Computed values

Compound	Space group	Case	Method	Result
orthorhombic TiTa6W5 intermetallic	Immm	-	DFT-r2SCAN	formation energy -0.1 eV/atom
orthorhombic Li2GeS3 (lithium metathiogermanate)	Cmc21	-	perturbation theory (r2SCAN)	electronic permittivity, as AMSET was given it 4.4
tetragonal copper cadmium aluminum telluride (CuCd2AlTe4)	I-4	-	DFT-HSE06	calculated least direct gap 1.79 eV
monoclinic barium tungsten oxide (Ba7W4O19)	C2/m	-	an optimally tuned hybrid (PBE-based, with a spin-orbit correction)	calculated excess of the least direct gap over the band gap, by the optimally tuned hybrid 0.08 eV
orthorhombic BaPd2Sn intermetallic	Pnma	(201) face	DFT-r2SCAN	surface energy 0.8 J/m2
Na4Sn2Bi5	P2/m	-	Meep, on r2SCAN+rVV10	wire-grid extinction ratio at 193 nm 10.3 dB; wire-grid transmittance at 193 nm 26 %
rhombohedral Ba2PdGa intermetallic	R3m	-	DFT-r2SCAN	ratio of the second-greatest to the greatest of the three principal plasma energies 1; share of sunlight that a flat surface absorbs 41 %; transmittance of daylight through a film 10 nm thick 54 %; plasmonic quality −ε1/ε2 at 633 nm 0.98; reflectance at 633 nm 63 %; contrast of the reflectance between polarisations at 633 nm 30 points
CaRu6P4	P-6m2	-	r2SCAN with the coupling to phonons	Sommerfeld coefficient γ in r2SCAN, with any correction for spin-orbit coupling 13.71 mJ/(mol K²)